{"compound": "F-43m NiMnSb(111) on R3m InSe(0001)", "method": "r2SCAN+rVV10", "shortest film–substrate distance [Å]": 2.37, "interfacial dipole energy [eV]": -1.07}
{"compound": "quartz-type GeO2 (0001)–Pt (111) interface", "method": "r2SCAN+rVV10", "remark": "this method failed a lab check: a work of adhesion's change between two substrates", "ideal work of separation [J/m2]": 0.47, "work of adhesion (capped at twice the metal surface energy) [J/m2]": 0.47, "equilibrium wetting angle θ_eq [deg]": 141}
{"compound": "interstitial Cu at the Al0.25Ga0.75N/GaN(0001) interface", "system": "2.85×10¹⁴ per cm²", "method": "HSE06", "E(solute at interface) − E(solute in bulk GaN) [eV]": -0.06, "E(solute at interface) − E(solute in bulk Al0.25Ga0.75N) [eV]": -0.05, "partition energy E_part (in Al0.25Ga0.75N − in GaN) [eV]": -0.01}
{"compound": "Bi2Te3 (0001)/ZrS2 (0001) junction", "method": "r2SCAN+rVV10", "ideal work of separation [J/m2]": 0.25, "shortest film–substrate distance [Å]": 3.55, "interfacial dipole energy [eV]": -0.49}
{"compound": "TaSi2/Si (100) interface, with As segregated at the interface", "method": "r²SCAN", "energy per unit interface area [J/m2]": 1.52}
{"compound": "NiB (010)/Ag (100) junction", "method": "r2SCAN+rVV10", "ideal work of separation [J/m2]": 2.90, "shortest film–substrate distance [Å]": 2.41, "Φ(film) − Φ(substrate) [eV]": 0.85}
{"compound": "Fm-3m ThP(100) on Cmc21 Gd3GaO6(110)", "method": "r2SCAN+rVV10", "shortest film–substrate distance [Å]": 2.22, "interfacial dipole energy [eV]": 1.07}
{"compound": "SnO2 (110)–Cu3Au (111) interface", "method": "r2SCAN+rVV10 with HSE06 band edges", "n-type barrier height [eV]": -0.16}